Task: estimate the r²SCAN result for perovskite KCuF₃ (#140).
Answer: site-resolved spin magnetic moment of Cu 0.73 μB
Experimentally, it has an ordered moment of 0.54 μB (tetragonal polytype, I4/mcm, for Cu).

Q: What does HSE give for hexagonal Laves phase NbFe₂?
A: The site-resolved spin magnetic moment of Nb is 0.58 μB and the site-resolved spin magnetic moment of Fe is 3.09 μB.